Crystal, Symmetry, Case, Theory, Remark, Result, measured
orthorhombic LiGeO2F, Pbca, -, r²SCAN+rVV10, -, mass per unit volume 4.80 g cm⁻³; cohesive energy per atom 4.78 eV per atom, -
MgNi2Si2, P-3m1, (11-20) surface, RPBE, -, adsorption energy of atomic hydrogen at the GGA-RPBE level -0.12 eV, -
Tutton salt K2Zn(SeO4)2·6H2O, -, -, HSE, -, V/N 11 A^3/atom, -
tetragonal LuScSb2, I41/amd, -, r²SCAN+rVV10, -, mass per unit volume 7.26 g cm⁻³; energy above the convex hull of competing phases 9 meV/atom; cohesive energy per atom 4.74 eV per atom; DOS at the Fermi level 0.13 per eV per atom, -
GaVO4, P42/nmc, -, r²SCAN, -, mass per unit volume 4.57 g cm⁻³; energy above the convex hull of competing phases 40 meV/atom; cohesive energy per atom 5.44 eV per atom, -
monoclinic Mg3Te2Se, Cc, "(010)-oriented surface, against: InP", "band alignment (HSE06, as a correction to r²SCAN+rVV10)", -, "ΔE_c relative to InP (HSE06, most stable surface) 0.94 eV; HSE06 valence band offset (hole barrier) from InP at the most stable surface 0.84 eV; HSE06 min(CBO, VBO) vs. InP 0.84 eV", -
CuBS2, Pna21, -, DD-RSH-CAM with spin-orbit coupling, -, calculated DD-RSH-CAM minimum direct gap minus fundamental gap 0.21 eV, -
triclinic Li3Y7Ge2S8, P1, -, an optimally tuned hybrid with spin-orbit coupling, -, calculated E_g 0.7 eV, -
Cu3Ir4O12, Im-3, -, r²SCAN, the magnetic order is undecided, magnetic moment 0.3 Bohr magnetons per atom, -
cubic Y3Al2B3O12, Ia-3d, -, r²SCAN, -, bulk modulus B_0 229 GPa, -
tetragonal TaNb, P42/mmc, (111)-oriented surface, r²SCAN, -, γ_surf 2.6 J m-2, -
orthorhombic LaTaO4, Pna21, -, r²SCAN, -, modulus of rigidity 70 GPa; modulus of elasticity in tension 182 GPa, -
tetragonal LiAlO2, I-42d, magnesium substituting for lithium, the study of a defect in HSE06 (with r²SCAN's lattice and size correction), -, "donor level below the CBM (HSE06) 0.13 eV; distance of the deepest charge transition level from the closer band edge, calculated with HSE06 0.13 eV", -
monoclinic LiTa4Os5, C2/m, -, r²SCAN, -, formation energy -0.4 eV per atom, -
Y4TaN5, I4, -, r²SCAN, -, magnetic moment 0.0 Bohr magnetons per atom, -
rhombohedral Zr2Cu2Zn15, R-3m, (0001)-oriented surface, r²SCAN, -, γ_surf 1.2 J m-2, -
L21 Co2ZrAl, -, -, r²SCAN, -, bulk modulus B_0 150 GPa, -
Ba3Cu4Si2, Cmmm, (131) surface, r²SCAN, -, γ_surf 0.6 J m-2, -
Ti15SiO32, I-4m2, -, r²SCAN+U, -, calculated E_g 2.5 eV, -
kotoite-type Mg3(BO3)2, -, -, a search for surface states (r²SCAN), -, calculated part of the energy gap E_g taken up by surface states 0.96 eV; calculated in-gap extent of occupied surface states above the bulk VBM 0.18 eV; calculated in-gap extent of unoccupied surface states below the bulk CBM 0.78 eV, -
monoclinic BaSi2O5, P21/c, -, r²SCAN, -, mass per unit volume 3.88 g cm⁻³; energy above the convex hull of competing phases 43 meV/atom; cohesive energy per atom 6.33 eV per atom, BaSi2O5 (phase not stated): density 3.7 g/cm³ (orthorhombic)
monoclinic InAl4N5, P21, -, r²SCAN, -, mass per unit volume 4.32 g cm⁻³; energy above the convex hull of competing phases 31 meV/atom; cohesive energy per atom 5.37 eV per atom, -
La2Mn3O9, P-3c1, -, r²SCAN, -, modulus of rigidity 110 GPa; modulus of elasticity in tension 278 GPa, -
trigonal Ba35BeO36, P3m1, -, r²SCAN0, -, magnetic moment 0.0 Bohr magnetons per atom, -